DFT results

With PET-OMat-S (machine-learned potential), we obtain for In3GaAl2P3Sb2As (space group R3) an elastic constant C44 of 22.74 GPa, an ω_max(Γ) of the simulation cell of 325.2 cm^-1, a mixing enthalpy with respect to R3 In₄Al₂P₃Sb₂As and R3 Ga₄Al₂P₃Sb₂As of 36.64 meV atom⁻¹, a Poisson's ratio νH in the Hill approximation of 0.286, a hardness (Vickers, empirical estimate) of 3.866 GPa and a polycrystalline longitudinal elastic wave velocity vl of 4.352 km/s. Calculations on SnLaMg (space group I4/mmm) with PET-OMat-S (machine-learned potential) yield an elastic constant C44 of 26.27 GPa, a Poisson's ratio νH in the Hill approximation of 0.231, a polycrystalline longitudinal elastic wave velocity vl of 4.161 km/s, a polycrystalline transverse sound velocity of 2.462 km/s and an elastic-constant Debye temperature TD of 264.1 K. With PET-MAD-S 1.6 (machine-learned potential), we obtain for InAl2PSb2 (space group P3m1) an elastic constant C44 of 25.64 GPa, a Poisson's ratio νH in the Hill approximation of 0.289, a hardness (Vickers, empirical estimate) of 4.094 GPa, a polycrystalline longitudinal elastic wave velocity vl of 4.567 km/s, a polycrystalline transverse sound velocity of 2.488 km/s and an elastic-constant Debye temperature TD of 272.1 K. Calculations on ordered LaP₀.₅As₀.₅ (space group P4/mmm) with PET-OMat-S (machine-learned potential) yield an elastic constant C44 of 27.54 GPa, a Poisson's ratio νH in the Hill approximation of 0.263, a polycrystalline longitudinal elastic wave velocity vl of 4.631 km/s, a polycrystalline transverse sound velocity of 2.628 km/s and an elastic-constant Debye temperature TD of 284.1 K.